MgF$_{2}$ (Pnma, no. 62) | r²SCAN+rVV10 | rigidity modulus: 34 GPa | tensile modulus: 81 GPa; vs lab value: MgF2 (P42/mnm): Young's modulus = 137 GPa; MgF2 (rutile, P42/mnm): shear modulus = 54.6 GPa (single crystal, 293 K, Hill average from single-crystal constants, ultrasonic pulse)
CaCd$_{3}$S$_{4}$ (Pm-3m, no. 221) | r²SCAN | rigidity modulus: 38 GPa | tensile modulus: 99 GPa
LiCaAlN$_{2}$ (P-1, no. 2) | r²SCAN | rigidity modulus: 98 GPa | tensile modulus: 231 GPa
BiMgTeI$_{3}$ (P3m1, no. 156) | r²SCAN+rVV10 | rigidity modulus: 10 GPa | tensile modulus: 26 GPa
FeCo$_{2}$B$_{3}$ (Pnma, no. 62) | r²SCAN | rigidity modulus: 147 GPa | tensile modulus: 378 GPa
Ti$_{4}$ON$_{3}$ (Pm-3m, no. 221) | r²SCAN | rigidity modulus: 177 GPa | tensile modulus: 440 GPa
La$_{4}$HfIr$_{3}$O$_{14}$ (R-3m, no. 166) | r²SCAN | rigidity modulus: 79 GPa | tensile modulus: 209 GPa
Na$_{2}$MoO$_{4}$ (Fd-3m, no. 227) | r²SCAN | rigidity modulus: 33 GPa | tensile modulus: 85 GPa
Ir$_{2}$PbSn$_{3}$Ge$_{2}$ (P2$_{1}$, no. 4) | r²SCAN | rigidity modulus: 21 GPa | tensile modulus: 57 GPa
Sc$_{6}$Mg$_{6}$ReAu$_{11}$Sn$_{12}$ (Pm, no. 6) | r²SCAN | rigidity modulus: 35 GPa | tensile modulus: 94 GPa
Lu$_{2}$CuGa$_{3}$ (P3m1, no. 156) | r²SCAN | rigidity modulus: 64 GPa | tensile modulus: 155 GPa
PtIn (P63/mmc) | r²SCAN | rigidity modulus: 33 GPa | tensile modulus: 91 GPa
Ac3AsSe3 (R3c) | r²SCAN | rigidity modulus: 33 GPa | tensile modulus: 84 GPa
La21As16Te8 (P-3m1) | r²SCAN+rVV10 | rigidity modulus: 27 GPa | tensile modulus: 68 GPa
YOF (P2$_{1}$/c, no. 14) | r²SCAN | rigidity modulus: 57 GPa | tensile modulus: 149 GPa
ScHf$_{2}$N (P-3m1, no. 164) | r²SCAN | rigidity modulus: 81 GPa | tensile modulus: 203 GPa